Simulation summary

InWO₂ (C2/m) by r2SCAN+U → √⟨u_a²⟩ of In at 298 K 0.122 Å, rms displacement of In along the b axis at 298 K 0.141 Å, √⟨u_c²⟩ of In at 298 K 0.085 Å, √⟨u_a²⟩ of W at 298 K 0.086 Å, rms displacement of W along the b axis at 298 K 0.069 Å, √⟨u_c²⟩ of W at 298 K 0.070 Å
BaYSe₂F (P4/mmm) by r2SCAN+rVV10 → √⟨u_c²⟩ of F at 298 K 0.075 Å, F RMS displacement ⊥ c at 298 K 0.220 Å
CaB2S4 (Pbcn) by r2SCAN meta-GGA → √⟨u_a²⟩ of Ca at 298 K 0.140 Å, rms displacement of Ca along the b axis at 298 K 0.163 Å, √⟨u_c²⟩ of Ca at 298 K 0.142 Å, √⟨u_a²⟩ of B at 298 K 0.105 Å, rms displacement of B along the b axis at 298 K 0.103 Å, √⟨u_c²⟩ of B at 298 K 0.146 Å
colquiriite-type LiCaGaF₆ by r2SCAN meta-GGA → √⟨u_c²⟩ of F at 298 K 0.117 Å, F RMS displacement ⊥ c at 298 K 0.109 Å
BaCuV₂O₇ (Pnma) by r2SCAN meta-GGA → √⟨u_a²⟩ of V at 298 K 0.091 Å, rms displacement of V along the b axis at 298 K 0.075 Å, √⟨u_c²⟩ of V at 298 K 0.070 Å, √⟨u_a²⟩ of O at 298 K 0.119 Å, rms displacement of O along the b axis at 298 K 0.108 Å, √⟨u_c²⟩ of O at 298 K 0.109 Å
Cs2Ba2US6 (C2/m) by r2SCAN+rVV10 → √⟨u_a²⟩ of Cs at 298 K 0.176 Å, rms displacement of Cs along the b axis at 298 K 0.176 Å, √⟨u_c²⟩ of Cs at 298 K 0.132 Å, √⟨u_a²⟩ of Ba at 298 K 0.103 Å, rms displacement of Ba along the b axis at 298 K 0.105 Å, √⟨u_c²⟩ of Ba at 298 K 0.163 Å
CoU2S5 (C2/c) by r2SCAN meta-GGA → √⟨u_a²⟩ of S at 298 K 0.092 Å, rms displacement of S along the b axis at 298 K 0.095 Å, √⟨u_c²⟩ of S at 298 K 0.092 Å
Ba4Mn3ZrO12 (R-3m) by r2SCAN+U → √⟨u_c²⟩ of Ba at 298 K 0.089 Å, Ba RMS displacement ⊥ c at 298 K 0.076 Å, √⟨u_c²⟩ of Mn at 298 K 0.055 Å, Mn RMS displacement ⊥ c at 298 K 0.058 Å, √⟨u_c²⟩ of Zr at 298 K 0.056 Å, Zr RMS displacement ⊥ c at 298 K 0.056 Å